1. Sc4C2SbP (space group P-6m2): r2SCAN+SOC density of states within about 0.4 eV of the Fermi level 0.218 states/eV per atom
2. Ba2AuGa3Ge4 (space group P-4m2), neutral Au_Ga (5-fold site), 40 atoms per supercell: r2SCAN+SOC density of states within about 0.4 eV of the Fermi level 0.308 states/eV per atom
3. Pt5SnP (space group P4/mmm), Ir_Pt (11-fold site), site fraction 1/20: HSE12 density of states within about 0.4 eV of the Fermi level 0.224 states/eV per atom
4. BaMgAg (space group P4/nmm), neutral Va_Mg, 24 atoms per supercell: DFT-LDA density of states within about 0.4 eV of the Fermi level 0.701 states/eV per atom
5. SnPtSe4 (space group P-3m1), W_Sn, site fraction 1/4: optB88-vdW density of states within about 0.4 eV of the Fermi level 0.342 states/eV per atom
6. CaPtAl (space group Pbcm), neutral Pt_Al, 24 atoms per supercell: HSE12 density of states within about 0.4 eV of the Fermi level 0.316 states/eV per atom
7. ordered W0.5Mo0.5Ni (space group P4/mmm), Nb_W, site fraction 1/8: r2SCAN+rVV10+SOC density of states within about 0.4 eV of the Fermi level 0.884 states/eV per atom
8. Ba3SrAg (space group Pm-3m), Pd_Ag, doped with 25% palladium: DFT-LDA density of states within about 0.4 eV of the Fermi level 1.101 states/eV per atom